First-principles data

1. MgCdTe₂ (P3m1): LDA hole mass (harmonic mean over directions) 0.262 m_e